Computed values

Q: What does WC give for the calcium tungsten oxide CaWO₄ in I4₁/a, tetragonal?
A: The ΔEf is -2.67 eV per atom.
In the lab, it shows a formation enthalpy of -1645.2 kJ/mol, or -2.8418 eV/atom (single crystal, 298 K).

Task: estimate the r²SCAN result for the zirconium vanadium antimonide Zr₆VSb₂ in P-62m, hexagonal.
Answer: elastic tensor component C33 143.0 GPa, elastic tensor component C44 74.01 GPa, Poisson's ratio (Hill) 0.342, aggregate compressional wave velocity VP 4.806 km/s, isotropic aggregate VS 2.357 km/s and θD^el 281.9 K

Q: What does PBEsol give for the Ti-Ni compound Ti₃Ni₄ in I4/mmm, tetragonal?
A: The elastic tensor component C33 is 274.2 GPa, the elastic tensor component C44 is 78.37 GPa and the Poisson's ratio (Hill) is 0.404.

Task: estimate the PBEsol result for Ga₄NAs₂P in R3m, rhombohedral (pressure: 5 GPa).
Answer: V/N 18.1 Å³/atom

Task: estimate the optB88-vdW result for the Ta-Ir compound TaIr in P4/nmm, tetragonal.
Answer: theoretical VBM–CBM gap 0.00 eV

Q: What does PBEsol give for the scandium cobalt gallium germanide Sc₂CoGaGe in C2/m, monoclinic (-4.5% axial strain in the [100] direction)?
A: The density of electronic states g(E) within roughly 0.2 eV on either side of the Fermi level is 0.660 states/eV per atom, the ΔE vs. the undeformed cell is 16.25 meV per atom and the uniaxial stress (+ tensile, − compressive) is -6.949 GPa.

Task: estimate the LDA result for the sodium iridium fluoride Na₂IrF₆ in P-31m, trigonal (pressure: 15 GPa) (remark: doubtful: it relaxed to a cell whose proportions differ from the given one's by over 8%).
Answer: total magnetic moment per atom 0.10 Bohr magnetons per atom

Q: What does rVV10 give for Sn2SiSSe5 in P3m1?
A: The V/N is 24.8 Å³/atom.

Q: What does HSEsol give for the tantalum aluminum carbide Ta₂AlC in P6₃/mmc, hexagonal (pressure: 15 GPa)?
A: The theoretical VBM–CBM gap is 0.00 eV.
Experiment gives Ta2AlC (211 MAX phase, P63/mmc) at ambient pressure a band gap of 0 eV (a metal, no gap).

Q: What does LDA give for the Sr-Zn-Ga compound Sr₆ZnGa in Cmmm, orthorhombic?
A: The density of electronic states g(E) within roughly 0.2 eV on either side of the Fermi level is 0.684 states/eV per atom.

Task: estimate the PBEsol result for the Cr-Co compound CrCo₈ in I4/mmm, tetragonal (+0.8% axial strain in the [100] direction) (remark: doubtful).
Answer: density of electronic states g(E) within roughly 0.2 eV on either side of the Fermi level 1.252 states/eV per atom, spin polarization around the Fermi energy -56.43 %, maximum local spin moment 1.618 μ_B, ΔE vs. the undeformed cell 0.635 meV per atom and uniaxial stress (+ tensile, − compressive) 2.567 GPa

Q: What does PET-OMat-S (machine-learned potential) give for the magnesium silver zinc sulfide MgAgZn₂S₄ in Ama2, orthorhombic?
A: The ΔEf is -0.69 eV per atom.

Q: What does optPBE-vdW give for the Y-Co-Zn compound YCoZn₄ in F-43m, cubic?
A: The V/N is 15.9 Å³/atom.

Task: estimate the rVV10 result for HfWS₂Te₂ in P3m1, trigonal.
Answer: V/N 24.4 Å³/atom

Q: What does r²SCAN give for Pb₂SbTaO₆ in R-3, rhombohedral (pressure: 6 GPa) (remark: doubtful: two programs disagree under PBEsol)?
A: The theoretical VBM–CBM gap is 1.23 eV.

Q: What does r²SCAN give for ordered Hg₀.₇₅Cd₀.₂₅S₀.₅Se₀.₅ in Cmm2, orthorhombic?
A: The compression modulus is 54 GPa.

Q: What does PBEsol give for orthorhombic BaTiO₃?
A: The CBM effective mass is 0.71 m0.
In the lab, BaTiO3 (P4mm) shows an electron mass of 6.5 m_e.

Q: What does PBEsol give for CdTiSi₂O₇ in C2, monoclinic?
A: The strong-absorption onset (α = 10 μm⁻¹) is 3.321 eV, the power reflection coefficient at 589 nm is 13.30 %, the 589 nm refractive index is 2.148, the imaginary part of the refractive index at 589 nm is 0.000, the 193 nm refractive index is 2.002 and the imaginary part of the refractive index at 193 nm is 0.698.

Q: What does MEAM (force field) give for the Co-Mn compound CoMn in P3m1, trigonal (+2.4% biaxial strain parallel to (10-10))?
A: The V/N is 11.9 Å³/atom.

Q: What does revTPSS give for LaSrO₂Br in I4mm, tetragonal?
A: The V/N is 22.8 Å³/atom.

Q: What does PBEsol give for the barium tin sulfide Ba₅SnS₆ in C2/m, monoclinic ((100) plane strained biaxially by +3%, remaining dimensions unchanged)?
A: The average in-plane stress (tensile positive) is 2.865 GPa.

Q: What does MS-B86bl give for the Mn-Co-Pd-Ni compound MnCo₃Pd₂Ni₂ in P-4m2, tetragonal?
A: The density of electronic states g(E) within roughly 0.2 eV on either side of the Fermi level is 0.558 states/eV per atom, the spin polarization around the Fermi energy is -45.31 % and the maximum local spin moment is 3.658 μ_B.

Q: What does r²SCAN give for CrPt4RhP in P4/mmm (remark: without LO-TO splitting)?
A: The highest phonon wavenumber at q = 0 (without LO–TO splitting) is 340 cm⁻¹.

Q: What does vdW-DF2 give for ordered LaP₀.₈Sb₀.₂ in R-3m, rhombohedral (remark: doubtful: it includes the strain energy of another functional's geometry)?
A: The ΔEf is -1.56 eV per atom.